Simulation summary

At the TASK on r2SCAN geometries level, GaSb (F-43m) with N on 3.12% of the Sb sites (5.5×10²⁰ cm⁻³) (periodic array of neutral dopants, at the undoped r2SCAN+rVV10 lattice, no spin-orbit coupling) (remark: not checked against measurements) shows a number of free carriers each dopant contributes to the host bands of 0.00.

According to HSE06, strontium incorporated on the hafnium sublattice in ferroelectric orthorhombic HfO2 (net spin moment: 1 μB for charge -1, 0 μB for charge -2) (remark: one charge is never the lowest (negative U)) has a double acceptor level (-1/-2) above E_v of 1.09 eV and a double acceptor level (-1/-2) below E_c of 5.00 eV.